Computed values

the Cu₂Zn (100) surface in I4/mmm, #139 (6.6 Å thick film) was studied in PBEsol, where its average distance from each atom to its closest neighbor equals 2.469 Å, its z_max − z_min of the slab's atomic positions equals 5.399 Å and its minimum interatomic distance equals 2.439 Å.
Oᵢ⁰ in hexagonal ReB₂ (54-atom simulation cell, Re-rich chemical potentials) was studied in AM05 (remark: doubtful: it includes the strain energy of another functional's geometry), where its ΔE_f equals 2.6 eV.
Within LDA, a film, in (100) orientation, of Ga₂O₃ (about 12 Å thick, with indium in place of the outermost gallium) is found to have an ionization potential of 7.1 eV.
Hg_{In} in wurtzite InN in P6₃mc, #186 (1/18 substitution) was studied in r2SCAN (remark: doubtful: the moment doesn't fit the electron count, so bands are partly filled on this k-mesh), where its theoretical E_gap (HOMO-LUMO) equals 0.000 eV.